{"formula": "Rh4Co", "sg": "R-3m", "case": "(11-20) surface, 6.6 Å film", "xc": "r2SCAN+rVV10", "density of states within about 0.2 eV of the Fermi energy [states/eV per atom]": 1.171, "spin polarisation of the electronic states near the Fermi level [%]": -7.45, "largest local magnetic moment (spin contribution) [μB]": 2.250}
{"formula": "V2CSn MAX phase", "case": "(11-20) facet, 7.7 Å film", "xc": "PET-MAD-S 1.6 (machine-learned potential)", "surface formation energy [J/m2]": 2.18}
{"formula": "RuCo2Ni", "sg": "P-6m2", "case": "Fe substituting for Ru, 1 in 9", "xc": "N12", "remark": "doubtful", "total spin magnetic moment of the cell [μB]": 32.16}
{"formula": "TlRbI2", "sg": "R-3m", "case": "(10-10) facet, 8.7 Å film", "xc": "r2SCAN meta-GGA", "computed energy band gap [eV]": 2.87}
{"formula": "Hf5PtZn4", "sg": "P4/mmm", "case": "(101) surface, 6.5 Å film", "xc": "DFT-LDA", "remark": "doubtful: it includes the strain energy of another functional's geometry", "surface formation energy [J/m2]": 2.25}
{"formula": "K3Cl2I", "sg": "P-3m1", "case": "(11-20) facet, 6.9 Å film", "xc": "HSE06 hybrid DFT", "average distance from each atom to its closest neighbor [Å]": 3.191, "slab thickness d between the centres of the outermost atoms [Å]": 5.263, "smallest interatomic separation [Å]": 3.114}
{"formula": "ordered Hf0.25Zr0.25Ti1.5Ge", "sg": "Amm2", "xc": "SCAN", "density of states within about 0.4 eV of the Fermi energy [states/eV per atom]": 0.934}
{"formula": "Mg2GeSiO6", "sg": "P21/c", "xc": "HSE06 hybrid DFT", "formation enthalpy [eV/atom]": -2.41}
{"formula": "PtPd3Ge2", "sg": "C2/c", "case": "(001) facet, 3.8 Å film", "xc": "DFT (PBEsol)", "surface formation energy [J/m2]": 1.35}
{"formula": "AgCu", "sg": "P4/nmm", "case": "(100) surface, 5.7 Å film", "xc": "vdW-DF-C09", "remark": "doubtful: it includes the strain energy of another functional's geometry", "surface formation energy [J/m2]": 1.83}
{"formula": "YS2", "sg": "C2/m", "case": "(010) surface, 8.5 Å film", "xc": "HSE06 hybrid DFT", "surface formation energy [J/m2]": 0.70}
{"formula": "A15 AuNb3", "case": "La_Nb, 16.7% La", "xc": "optB88-vdW", "density of states within about 0.4 eV of the Fermi energy [states/eV per atom]": 1.002}
{"formula": "ZnCd2S3", "sg": "Pmn21", "case": "neutral S_i, 24-atom cell", "xc": "HSE06 hybrid DFT", "computed widest DOS gap near the Fermi level E_F [eV]": 1.706, "computed E_LUMO − E_HOMO [eV]": 1.706}
{"formula": "V5Ge", "sg": "Cmmm", "case": "(100) facet, 6.2 Å film", "xc": "SG4", "electron work function [eV]": 4.78}
{"formula": "VMnKF6", "sg": "P312", "case": "(11-20) facet, 10.9 Å film", "xc": "HSE06 hybrid DFT", "computed energy band gap [eV]": 3.36}
{"formula": "CaYRh2", "sg": "P4/mmm", "xc": "PET-OMat-S (machine-learned potential)", "second-order elastic constant C44 [GPa]": 29.49, "Hill-averaged Poisson ratio": 0.303, "speed of sound (longitudinal, polycrystalline) [km/s]": 4.299, "transverse elastic wave velocity in the polycrystal [km/s]": 2.285, "Debye temperature (elastic) [K]": 278.8}
{"formula": "Ti3B2", "sg": "P4/mbm", "xc": "TPSS", "density of states within about 0.4 eV of the Fermi energy [states/eV per atom]": 0.967}
{"formula": "Zr2Ir6B", "sg": "Fm-3m", "case": "(111) surface, 9.3 Å film", "xc": "HSEsol", "density of states within about 0.2 eV of the Fermi energy [states/eV per atom]": 0.253}
{"formula": "Co3Ru3Mo2", "sg": "P-6m2", "case": "neutral Va_Mo (site 1 of 2), 24-atom cell, from the pure elements", "xc": "r2SCAN meta-GGA", "remark": "doubtful: the cells may be in different spin or electronic states, so their differences needn't come from the stated change", "ΔE_f [eV]": 2.35}
{"formula": "La3Ag3In", "sg": "P-1", "case": "(010) surface, 11.2 Å film", "xc": "vdW-DF3-opt1", "density of states within about 0.2 eV of the Fermi energy [states/eV per atom]": 1.169}
{"formula": "InMgPt4La4", "sg": "P4/m", "xc": "DFT (PBEsol)", "density of states within about 0.4 eV of the Fermi energy [states/eV per atom]": 0.664}
{"formula": "B1 CdS", "case": "Sb_Cd, 25% Sb", "xc": "rSCAN", "remark": "doubtful", "total spin magnetic moment of the cell [μB]": 0.294, "largest local magnetic moment (spin contribution) [μB]": 0.092}
{"formula": "CdPbI4", "sg": "C2/m", "case": "free-standing 2D crystal, 2 layers", "xc": "r2SCAN+D3(BJ)", "remark": "doubtful", "electron band mass [m_e]": 0.40}
{"formula": "CdAg2SiSeTe3", "sg": "P1", "xc": "r2SCAN meta-GGA", "electron band mass [m_e]": 0.11}
{"formula": "ZnLi2Si", "sg": "P-3m1", "case": "Al_Zn, 1 in 18", "xc": "BEEF-vdW", "density of states within about 0.4 eV of the Fermi energy [states/eV per atom]": 0.079}
{"formula": "Sn2La4O", "sg": "I4/mmm", "case": "(100) facet, 9.6 Å film", "xc": "HSE06 hybrid DFT", "computed energy band gap [eV]": 0.00}
{"formula": "La4RuIr", "sg": "Cmmm", "case": "(100) surface, 9.4 Å film", "xc": "DFT (PBEsol)", "surface formation energy [J/m2]": 0.77}
{"formula": "Mg7In2", "sg": "P-31m", "case": "neutral Mg-on-In antisite, 27-atom cell, In-rich", "xc": "WC", "remark": "doubtful: it includes the strain energy of another functional's geometry", "ΔE_f [eV]": 0.20}
{"formula": "GeC", "sg": "P42/mnm", "xc": "HSE12", "computed energy band gap [eV]": 3.31}
{"formula": "ordered Mg0.125Zn0.875S0.625Se0.375", "sg": "P3m1", "case": "Te_S (site 5 of 5), 1 in 15", "xc": "r2SCAN meta-GGA", "lattice parameter a [Å]": 3.922, "lattice parameter c [Å]": 25.77, "⟨d⟩ from the doped site to its 4 NNs [Å]": 2.636, "change in average atomic volume [%]": 1.687}
{"formula": "ZnInGa3", "sg": "P1", "case": "Cd substituting for Zn, 1 in 5", "xc": "DFT (PBEsol)", "density of states within about 0.4 eV of the Fermi energy [states/eV per atom]": 0.358}
{"formula": "Ni12Hf2Si7", "sg": "P-3", "xc": "HSE06 hybrid DFT", "density of states within about 0.4 eV of the Fermi energy [states/eV per atom]": 0.348}